Calculations on a neutral oxygen vacancy defect (next to 2 Si) in GeSiO4 in P2221, #17 (24-atom host supercell, chemical potentials taken from the elemental phases) with GGA-PBEsol yield a formation energy of 5.3 eV.
Calculations on a neutral indium antisite on the scandium site in InSc2Y3N6 in P2/m, #10 (24-atom host supercell, chemical potentials taken from the elemental phases) with r²SCAN yield a formation energy of 4.3 eV.
Calculations on a neutral gallium vacancy defect in AlGaSc2N4 in C2/m, #12 (32-atom host supercell, chemical potentials taken from the elemental phases) with MACE-MPA-0+D3(BJ) (machine-learned potential) yield a formation energy of 3.4 eV.
With PET-OMat-S (machine-learned potential), we obtain for a neutral sodium antisite on the rubidium site in ZrNaRb2OF5 in I4mm, #107 (30-atom host supercell, chemical potentials taken from the elemental phases) a formation energy of 0.5 eV.
Calculations on a neutral carbon vacancy defect (site 1 of 6) in VSiC2 in P3m1, #156 (48-atom host supercell, chemical potentials taken from the elemental phases) with HSE (remark: doubtful: it includes the strain energy of another functional's geometry) yield a formation energy of 1.4 eV.
Calculations on a neutral fluorine vacancy defect (site 3 of 3) in ZnCuF5 in C2/c, #15 (28-atom host supercell, chemical potentials taken from the elemental phases) with r²SCAN (remark: not the ground state) yield a formation energy of 1.7 eV.
With GGA-PBEsol, we obtain for a neutral silicon antisite on the palladium site (5-fold site) in Pd3IrSc2Si4 in P-4m2, #115 (40-atom host supercell, chemical potentials taken from the elemental phases) a formation energy of 1.6 eV.
Calculations on a neutral Ag vacancy (next to 11 Ag and 1 P) in Ag8P in I4/mmm (27-atom cell, Ag-rich) with PET-OMat-S (machine-learned potential) yield a formation energy of 0.7 eV.
Calculations on a neutral calcium vacancy defect in Ca6GeO8 in Fm-3m, #225 (30-atom host supercell, chemical potentials taken from the elemental phases) with r²SCAN yield a formation energy of 9.2 eV.
Calculations on a neutral native nitrogen interstitial in B3N2As in P3m1, #156 (48-atom host supercell, chemical potentials taken from the elemental phases) with GGA-PBEsol yield a formation energy of 1.6 eV.
With SevenNet-l3i5 (machine-learned potential), we obtain for a neutral selenium vacancy defect in In2BaS2Se2 in Cccm, #66 (28-atom host supercell, chemical potentials taken from the elemental phases) a formation energy of 2.0 eV.
With optB88-vdW, we obtain for a neutral native phosphorus interstitial in Al8NP7 in P-4m2, #115 (64-atom host supercell, chemical potentials taken from the elemental phases) (remark: doubtful: it includes the strain energy of another functional's geometry) a formation energy of 3.6 eV.
With r2SCAN+SOC, we obtain for a neutral platinum vacancy defect in Al2Cu2PtRhTi2 in P-4m2, #115 (32-atom host supercell, chemical potentials taken from the elemental phases) (remark: doubtful: it includes the strain energy of another functional's geometry) a formation energy of 3.4 eV.
Calculations on a neutral iridium antisite on the yttrium site in Ir4YCa in F-43m, #216 (24-atom host supercell, chemical potentials taken from the elemental phases) with HSE (remark: doubtful: it includes the strain energy of another functional's geometry) yield a formation energy of 4.5 eV.
Calculations on a neutral rhodium vacancy defect in ZnRh3Ca2 in R-3m, #166 (24-atom host supercell, chemical potentials taken from the elemental phases) with r2SCAN+SOC yield a formation energy of 1.4 eV.
Calculations on a neutral Al vacancy (site 2 of 2) in GaAl3N4 in P-4m2 (32-atom cell, from the pure elements) with TM (remark: doubtful: it includes the strain energy of another functional's geometry) yield a formation energy of 8.4 eV.
With HSE, we obtain for a neutral native zinc interstitial in Zn3Cd5Se8 in P3m1, #156 (48-atom host supercell, chemical potentials taken from the elemental phases) a formation energy of 2.0 eV.
With r²SCAN, we obtain for a neutral native gallium interstitial in Ga2In3Sb5 in Cm, #8 (30-atom host supercell, chemical potentials taken from the elemental phases) a formation energy of 1.8 eV.
With r²SCAN, we obtain for a neutral cadmium vacancy defect (site 3 of 3) in ZnCd3S4 in Cc, #9 (32-atom host supercell, chemical potentials taken from the elemental phases) a formation energy of 4.4 eV.
Calculations on a neutral indium vacancy defect (site 1 of 4) in In2SeS in Imm2, #44 (32-atom host supercell, chemical potentials taken from the elemental phases) with rVV10 yield a formation energy of 2.5 eV.
With GGA-PBEsol, we obtain for neutral hydrogen at an interstitial site in InSeS in P21/c, #14 (24-atom host supercell, chemical potentials taken from the elemental phases) a formation energy of 0.5 eV.
With HSE, we obtain for neutral nitrogen at an interstitial site in Bi2Pd9Hf in P4/mmm, #123 (24-atom host supercell, chemical potentials taken from the elemental phases) (remark: doubtful: it includes the strain energy of another functional's geometry) a formation energy of 1.5 eV.
Calculations on neutral lithium at an interstitial site in SnGe in Cm, #8 (36-atom cell, Sn-rich growth conditions) with GGA-PBEsol yield a formation energy of -0.4 eV.
Calculations on a neutral arsenic vacancy defect in AlGa2InAs4 in I-42m, #121 (32-atom host supercell, chemical potentials taken from the elemental phases) with r²SCAN yield a formation energy of 3.3 eV.